DFT results

When substitutional Bi on the Se site (next to 3 W) in WMoSe2S2 in P3m1, no. 156 (site fraction 1/8) is calculated with SevenNet-0+D3(BJ) (machine-learned potential), the ΔE_sub is 1.73 eV.
We ran PBE on neutral H in an interstitial position in VPt3 in Pm-3m, no. 221 (32-atom simulation cell) and found that its average DOS within approximately ±0.4 eV of the Fermi level is 1.022 states/eV per atom, its spin polarisation in the vicinity of the Fermi level is 67.72 % and its net spin magnetisation per cell is 10.66 μB.